Computed values

At the MACE-MPA-0 (machine-learned potential) level, Fe2RhAu5Al4 (I4/mmm, tetragonal) shows a Hill shear modulus of 18.97 GPa, a Hill-averaged Young's modulus of 54.48 GPa, a largest normal-mode wavenumber at the simulation cell's Brillouin-zone center of 273.8 cm-1, a polycrystalline Poisson's ratio ν (Hill average) of 0.436, a speed of sound (longitudinal, polycrystalline) of 3.761 km/s and a transverse wave speed cT in a polycrystalline solid of 1.270 km/s. According to PET-OMat-S (machine-learned potential), InGa5P2As4 (Pm, monoclinic) has a Hill shear modulus of 37.30 GPa, a Hill-averaged Young's modulus of 92.89 GPa, a largest normal-mode wavenumber at the simulation cell's Brillouin-zone center of 334.3 cm-1, an In3PAs2–Ga3PAs2 mixing energy (Pm endmembers as reference) of 12.71 meV atom⁻¹, a polycrystalline Poisson's ratio ν (Hill average) of 0.245 and a Vickers hardness (empirical model) of 5.632 GPa.